trigonal AgBiCdSe3 [P3m1]; r2SCAN+rVV10; formation energy from the elements: -0.43 eV/atom
SrTlIn3 [I4mm]; r2SCAN meta-GGA; formation energy from the elements: -0.33 eV/atom
rhombohedral Li2CaCu2As2 [R-3m]; DFT (PBEsol); formation energy from the elements: -0.66 eV/atom
hexagonal Zr6FeSe2 [P-62m]; r2SCAN meta-GGA; formation energy from the elements: -0.70 eV/atom